Formula	Symmetry	Case	Method	Remark	Result
Na2LiGa3S3Se3	P31m	(10-10) surface, 11.1 Å film	PBE+D3(BJ)	doubtful: the cells may differ in a second way, such as a distortion that only some of them made, so their differences needn't come from the stated change	ionization energy 6.06 eV
Al2CS	#156	-	LDA	-	calculated widest gap near the Fermi level 1.671 eV; calculated gap between filled and empty levels 1.671 eV
HfSeTe	#156	-	PET-MAD-S 1.6 (machine-learned potential)	doubtful: it includes the strain energy of another functional's geometry	formation energy -1.25 eV per atom
Co2AsI(11-20)	#187	7.2 Å thick	r²SCAN	-	density of states within about 0.2 eV of the Fermi level 1.050 states/eV per atom
WMoGeSi3(010)	#38	9.1 Å thick	AM05	doubtful: it includes the strain energy of another functional's geometry	surface energy 2.42 J/m²
MoSTe	#160	arsenic substitutional on sulfur, x_As = 8.33%	LDA	-	calculated widest gap near the Fermi level 0.284 eV; calculated gap between filled and empty levels 0.000 eV
ZrTiSeS2O3	-	2D sheet	HSEsol	-	electron affinity 4.16 eV
CsInO2	#194	neutral indium-site vacancy, 32-atom supercell, elemental reference states	GGA-PBEsol	-	formation energy 8.19 eV
Si2GeN4	I-42d	-	GFN1-xTB (tight binding)	-	volume 10.9 Å³ per atom
ScInO3(10-11)	#148	13.2 Å thick	GGA-PBEsol	-	electron affinity 3.67 eV
NaLi3S2	Fd-3m	Sr substituting for Na, 1 in 4	RPBE	-	calculated widest gap near the Fermi level 3.152 eV; calculated gap between filled and empty levels 0.000 eV
Al2O3	R-3	Ge substituting for Al (site 1 of 3), 6.25% Ge	GGA-PBEsol	-	lattice constant a 4.859 Å; lattice constant c 13.52 Å; mean distance from the doped site to its 6 nearest neighbours 2.048 Å; change in volume per atom 2.396 %
6R-TaS2	-	neutral sulfur-site vacancy (site 1 of 4), supercell of 24 atoms, under tantalum-rich conditions	rVV10	-	formation energy 1.70 eV
Ti2HfCN2	I4/mmm	(110) surface, 4.4 Å film	GGA-PBE	-	density of states within about 0.2 eV of the Fermi level 0.459 states/eV per atom
YAgSe2(11-20)	#156	8.3 Å thick	HSE06@PBE	-	calculated band gap 2.75 eV
TiZrCN	#99	boron substitutional on carbon (next to 5 Ti and 1 Zr), 1-in-8 replacement	r²SCAN	-	lattice constant a 3.186 Å; lattice constant c 8.998 Å; mean distance from the doped site to its 6 nearest neighbours 2.241 Å; change in volume per atom 0.658 %